{"compound": "orthorhombic Hf9BiSi5", "space_group": "Amm2, no. 38", "system": "mid pair", "method": "OFR2", "average DOS within approximately ±0.4 eV of the Fermi level [states/eV per atom]": 0.599}
{"compound": "CsAlC2O6", "space_group": "P-1", "method": "hybrid DFT (HSE06)", "theoretical bandgap [eV]": 6.4}
{"compound": "triclinic Ba2PN3(001) surface", "space_group": "P-1, no. 2", "system": "film thickness 12.5 Å", "method": "hybrid DFT (HSE06)", "mean NN distance [Å]": 1.980, "film thickness (nucleus to nucleus) [Å]": 11.03, "minimum distance between any two atoms [Å]": 1.593}
{"compound": "Mg3BN3", "space_group": "P4/mmm, #123", "system": "substitutional Zn on the B site, on 1 of 8 sublattice sites", "method": "DFT-LDA", "remark": "doubtful: a missing or small moment may come from starting with too little spin, or none", "M_tot per cell [μ_B]": 0.333, "largest local spin magnetic moment μ_spin [μ_B]": 0.050}
{"compound": "orthorhombic HfWSi", "space_group": "Pnma, no. 62", "system": "neutral Vac_{W} defect, 24-atom supercell, referenced to the pure elements", "method": "DFT (r2SCAN)", "defect formation energy [eV]": 2.3}
{"compound": "ZrRuP", "space_group": "P31m", "system": "neutral Zr vacancy, 27-atom cell, from the pure elements", "method": "MACE-MPA-0 (machine-learned potential)", "defect formation energy [eV]": 3.0}
{"compound": "CoNi2Al2", "space_group": "R-3m", "system": "(0001) surface, 9.7 Å film", "method": "DFT (r2SCAN)", "magnetic moment per atom [μB per atom]": 0.2}
{"compound": "tetragonal CaNiAgGe", "space_group": "P4/nmm, no. 129", "method": "MS1", "average DOS within approximately ±0.2 eV of the Fermi level [states/eV per atom]": 0.616}
{"compound": "tetragonal Ni3Si", "space_group": "I4/mmm, no. 139", "system": "neutral Vac_{Si} defect, Ni-rich limit, 32-atom supercell", "method": "DFT (PBEsol)", "defect formation energy [eV]": 1.5}
{"compound": "MoSi2-type Au2Al", "system": "Pt_{Al} defect, 1/9 substitution", "method": "DFT (r2SCAN)", "remark": "doubtful: it includes the strain energy of another functional's geometry", "ΔE_sub [eV]": 1.1}
{"compound": "triclinic SrI4", "space_group": "P-1, no. 2", "system": "neutral Vac_{I} defect (next to 1 I and 3 Sr), 30-atom host supercell", "method": "hybrid DFT (HSE06)", "average nearest-neighbor outward relaxation at the defect site [Å]": 0.049, "largest displacement of a host atom [Å]": 1.046}
{"compound": "rhombohedral Ag2CuAl4", "space_group": "R3m, no. 160", "method": "SOGGA", "average DOS within approximately ±0.4 eV of the Fermi level [states/eV per atom]": 0.341}
{"compound": "rhombohedral HfTa2MoC3(11-20) surface", "space_group": "R3m, no. 160", "system": "film thickness 6.2 Å", "method": "hybrid DFT (HSE06)", "average DOS within approximately ±0.2 eV of the Fermi level [states/eV per atom]": 0.389}
{"compound": "Rh2ZnIn2", "space_group": "P4/mbm", "system": "(100) surface, 6.5 Å film", "method": "r2SCAN+SOC", "remark": "doubtful: it includes the strain energy of another functional's geometry", "surface energy σ [J m⁻²]": 1.8}
{"compound": "MnIrCoGe", "space_group": "F-43m", "method": "PET-OMat-S (machine-learned potential)", "bulk modulus B0 [GPa]": 186}
{"compound": "monoclinic Au3Ag2CuIn2(010) surface", "space_group": "Cm, no. 8", "system": "film thickness 4.5 Å", "method": "DFT (r2SCAN)", "average DOS within approximately ±0.2 eV of the Fermi level [states/eV per atom]": 0.396}